Simulation summary

Compound & Case & Functional & Remark & Areal density of O(film)–Ti(electrode) contacts [per nm²] & Closest O(film)···Ti(electrode) contact [Å] & Average contact length d_avg from oxygen in the film to titanium in the electrode [Å] & Areal density of Hf(film)–Ti(electrode) contacts [per nm²] & Closest Hf(film)···Ti(electrode) contact [Å] & Average contact length d_avg from hafnium in the film to titanium in the electrode [Å] \\
\hline
a shorted capacitor of polar (Pca21) Hf0.5Zr0.5O2 (001) between Ti-ended TiN(111) electrodes & 8 cation planes thick, ordered alloy, rock-salt TiN strained to fit the film, abrupt single-domain model, polarization counted from cubic fluorite, with Hf in place of all the outermost cations at its top interface, polarized away from the top interface, at the interface that the polarization points away from & r2SCAN+rVV10 & not checked against measurements; the film became distorted at an interface & 22.7 & 2.07 & 2.16 & 26.5 & 2.89 & 3.42 \\